Calculated properties

DFT (r2SCAN) predicts that WNF (P3) has an E_f of -1.33 eV atom⁻¹.
r2SCAN+rVV10 predicts that MnSiTeTh (Pmmn) has a V/N of 25.6 Å^3/atom.
DFT (r2SCAN) gives FeRuGe (Pnma) a D_calc of 9.50 g/cm^3, an energy relative to competing phases of 116 meV/atom, a cohesive energy per atom of 5.05 eV atom⁻¹ and a total density of states (TDOS) at EF of 0.54 per eV per atom.
DFT (r2SCAN) predicts that Ca5P4V (P2_1/m) has a D_calc of 2.60 g/cm^3, an energy relative to competing phases of 187 meV/atom and a cohesive energy per atom of 3.95 eV atom⁻¹.
r2SCAN+U predicts that GaO12RuSr4Ti2 (C2/m) has a largest atomic magnetic moment of 1.50 Bohr magnetons, a Js of 0.00 T and a FM stabilisation energy against the most favourable competing order of -44.1 meV per magnetic atom.
hybrid DFT (HSE06) predicts that Ca2CuO6Te (P2_1/c) has a computed band gap of 3.15 eV.
r2SCAN+rVV10 predicts that Ga2HfS6Zn (P-3m1) has an E_f of -1.11 eV atom⁻¹.
r2SCAN+rVV10 predicts that Cu2FeGaTe4 (I-42m) has a largest atomic magnetic moment of 3.46 Bohr magnetons, a Js of 0.00 T and a FM stabilisation energy against the most favourable competing order of -30 meV per magnetic atom.
DFT (r2SCAN) gives rhombohedral perovskite barium cerium oxide a D_calc of 6.29 g/cm^3, an energy relative to competing phases of -36 meV/atom and a cohesive energy per atom of 6.33 eV atom⁻¹. In experiments on BaCeO3 (tetragonal), the density is 6.363 g/cm³.
DFT (r2SCAN) gives Be2H6Mg (P2_1/c) a V/N of 9.1 Å^3/atom.
DFT (r2SCAN) predicts that Co6SiTa6 (R-3m) has a D_calc of 13.96 g/cm^3, an energy relative to competing phases of 41 meV/atom, a cohesive energy per atom of 6.49 eV atom⁻¹ and a total density of states (TDOS) at EF of 0.81 per eV per atom.
hybrid DFT (HSE06) predicts that cobalt(III) oxyfluoride (Pmn2_1) has a computed smallest valence-to-conduction band separation at the same k-point of 3.21 eV.
r2SCAN+rVV10 gives BrI2OTa (C2/m) an E_f of -1.39 eV atom⁻¹.
r2SCAN+U predicts that Ni5O6 (C2/m) has an E_f of -1.08 eV atom⁻¹.
DFT (r2SCAN) gives CeO6PaY (P3m1) a shear modulus of elasticity of 87 GPa and a Young's modulus E of 228 GPa.
DFT (r2SCAN) gives Ba2NiP3Zn2 (P6_3/mmc) a shear modulus of elasticity of 41 GPa and a Young's modulus E of 102 GPa.
r2SCAN+U gives BeCu3O5Zn (Pmna) a D_calc of 5.65 g/cm^3 and an energy relative to competing phases of 36 meV/atom.
DFT (r2SCAN) predicts that CaFeN2 (I-42d) has a degree of spin polarisation of a current flowing in the best direction of 0.00 %, a maximum altermagnetic spin splitting of 0.22 eV, an average AM spin splitting of 0.042 eV and a stabilization energy of the best altermagnetic state over the best non-altermagnetic state of 105.9 meV per magnetic atom.
DFT (r2SCAN) gives YAl4N5 (Pmn21) a V/N of 11.3 Å^3/atom.
DFT (r2SCAN) predicts that Fe2GaC (P63/mmc) has a V/N of 10.6 Å^3/atom.
DFT (r2SCAN) predicts that Li5SbSe (P63/mmc) has an incompressibility of 31 GPa.
DFT (r2SCAN) predicts that Sn5SrZn (P1) has an E_f of -0.23 eV atom⁻¹.
DFT (r2SCAN) gives BeMgO2 (P6_3mc) a magnetic moment per atom of 0.00 Bohr magnetons per atom.
the RPA on a second structure type (on r2SCAN's orbitals) gives CaN2Sn (R-3m) (type: chalcopyrite) a relative RPA total energy of the chalcopyrite-type structure of 63 meV/atom and an absolute energy difference with respect to the chalcopyrite polymorph in the random-phase approximation of 63 meV/atom.